{"formula": "gas-phase dissociative electron attachment e⁻ + IrCp(C4H6) → IrCp⁻ + 1,3-C4H6", "case": "ligand: butadiene", "xc": "B2GP-PLYP-D3(BJ)//ωB97X-D3(BJ)", "remark": "not checked against measurements", "0 K thermochemical limit for the reaction [eV]": 3.88}
{"formula": "the gas-phase dissociative ionization e⁻ + CrOBr2 → CrBr2⁺ + O + 2 e⁻", "xc": "r2SCAN-D4//ωB97X-D3(BJ)", "remark": "not checked against measurements", "0 K thermochemical limit for the reaction [eV]": 14.22}
{"formula": "gas-phase dissociative electron attachment e⁻ + SiMe3(OEt) → SiMe3 + OEt⁻", "xc": "PBE0-D3(BJ)//ωB97X-D3(BJ)", "remark": "not checked against measurements", "0 K thermochemical limit for the reaction [eV]": 3.26}
{"formula": "the gas-phase dissociative electron attachment e⁻ + Ta(OMe)2 → Ta(OMe)⁻ + OCH3", "xc": "CCSD(T)//ωB97X-D3(BJ)", "remark": "not checked against measurements; a ground state's spin is unsure", "0 K thermochemical limit for the reaction [eV]": 5.15}
{"formula": "gas-phase dissociative electron attachment e⁻ + IrMeF3 → IrF3 + CH3⁻", "xc": "ωB97M-V//ωB97X-D3(BJ)", "remark": "not checked against measurements; a ground state's spin is unsure", "0 K thermochemical limit for the reaction [eV]": 2.04}
{"formula": "the gas-phase dissociative ionization e⁻ + WCp2H → WCpH⁺ + Cp + 2 e⁻", "xc": "r2SCAN-D4//ωB97X-D3(BJ)", "remark": "not checked against measurements", "0 K thermochemical limit for the reaction [eV]": 11.51}
{"formula": "the gas-phase dissociative ionization e⁻ + SiCl2(OEt) → SiCl(OEt) + Cl⁺ + 2 e⁻", "xc": "ωB97M-V//ωB97X-D3(BJ)", "remark": "not checked against measurements", "0 K thermochemical limit for the reaction [eV]": 15.54}
{"formula": "gas-phase dissociative electron attachment e⁻ + Ge(CH2tBu)Cl3 → Ge(CH2tBu)Cl2 + Cl⁻", "xc": "B2GP-PLYP-D3(BJ)//ωB97X-D3(BJ)", "remark": "not checked against measurements", "0 K thermochemical limit for the reaction [eV]": 0.44}
{"formula": "the gas-phase dissociative ionization e⁻ + WPhF5 → WF5 + Ph⁺ + 2 e⁻", "xc": "ωB97M-V//ωB97X-D3(BJ)", "remark": "not checked against measurements", "0 K thermochemical limit for the reaction [eV]": 10.46}
{"formula": "the gas-phase dissociative ionization e⁻ + Sb(CF3)2 → Sb(CF3)⁺ + CF3 + 2 e⁻", "xc": "ωB97M-V//ωB97X-D3(BJ)", "remark": "not checked against measurements", "0 K thermochemical limit for the reaction [eV]": 11.22}
{"formula": "dissociative electron attachment to gas-phase SiCl2(OH) yielding SiCl(OH)⁻ + Cl", "xc": "ωB97M-V//ωB97X-D3(BJ)", "remark": "not checked against measurements", "0 K thermochemical limit for the reaction [eV]": 2.24}
{"formula": "the gas-phase dissociative electron attachment e⁻ + NbFCl4 → NbFCl3⁻ + Cl", "xc": "ωB97M-V//ωB97X-D3(BJ)", "remark": "not checked against measurements", "0 K thermochemical limit for the reaction [eV]": 0.51}
{"formula": "gas-phase ion-pair formation e⁻ + HfMeF → HfF⁺ + CH3⁻ + e⁻", "xc": "PBE0-D3(BJ)//ωB97X-D3(BJ)", "remark": "not checked against measurements; the spin-orbit correction may lower a closed shell slightly too much", "0 K thermochemical limit for the reaction [eV]": 10.08}
{"formula": "CH2Br + H⁻ channel of DEA to gaseous CH3Br", "xc": "ωB97M-V//ωB97X-D3(BJ)", "remark": "not checked against measurements", "0 K thermochemical limit for the reaction [eV]": 3.50}
{"formula": "reaction SnBr3I(g) + e⁻ → SnBr2I⁺(g) + Br⁻(g) + e⁻", "xc": "r2SCAN-D4//ωB97X-D3(BJ)", "remark": "not checked against measurements", "0 K thermochemical limit for the reaction [eV]": 7.66}
{"formula": "reaction InCl2(OH)(g) + e⁻ → InCl(OH)⁺(g) + Cl⁻(g) + e⁻", "xc": "CCSD(T)//ωB97X-D3(BJ)", "remark": "not checked against measurements", "0 K thermochemical limit for the reaction [eV]": 8.13}
{"formula": "gas-phase dissociative electron attachment e⁻ + GaBr3(NHMe2) → GaBr3⁻ + HNMe2", "xc": "r2SCAN-D4//ωB97X-D3(BJ)", "remark": "not checked against measurements", "0 K thermochemical limit for the reaction [eV]": -0.60}
{"formula": "the gas-phase dissociative ionization e⁻ + HNEtMe → NHEt⁺ (rearranged) + CH3 + 2 e⁻", "case": "parent molecule: ethylmethylamine", "xc": "CCSD(T)//ωB97X-D3(BJ)", "0 K thermochemical limit for the reaction [eV]": 8.77}
{"formula": "dissociative electron attachment to gas-phase COF2 yielding CF2⁻ + O", "xc": "r2SCAN-D4//ωB97X-D3(BJ)", "remark": "not checked against measurements", "0 K thermochemical limit for the reaction [eV]": 6.55}
{"formula": "gas-phase dissociative electron attachment e⁻ + ZnEt(nPr) → Zn(nPr) + C2H5⁻", "xc": "ωB97M-V//ωB97X-D3(BJ)", "remark": "not checked against measurements", "0 K thermochemical limit for the reaction [eV]": 3.06}
{"formula": "the gas-phase dissociative ionization e⁻ + Mo(O)HCl → MoHCl⁺ (rearranged) + O + 2 e⁻", "xc": "r2SCAN-D4//ωB97X-D3(BJ)", "remark": "not checked against measurements", "0 K thermochemical limit for the reaction [eV]": 15.06}
{"formula": "gas-phase dissociative electron attachment e⁻ + AlMeI2 → AlMeI + I⁻", "xc": "ωB97M-V//ωB97X-D3(BJ)", "remark": "not checked against measurements", "0 K thermochemical limit for the reaction [eV]": 0.61}
{"formula": "gas-phase dissociative electron attachment e⁻ + Ir(allyl)(CO) → Ir(allyl)⁻ + CO", "xc": "B2GP-PLYP-D3(BJ)//ωB97X-D3(BJ)", "remark": "not checked against measurements", "0 K thermochemical limit for the reaction [eV]": 1.98}
{"formula": "the gas-phase dissociative electron attachment e⁻ + SiF3(OMe) → SiF3 + OCH3⁻", "xc": "PBE0-D3(BJ)//ωB97X-D3(BJ)", "remark": "not checked against measurements", "0 K thermochemical limit for the reaction [eV]": 3.71}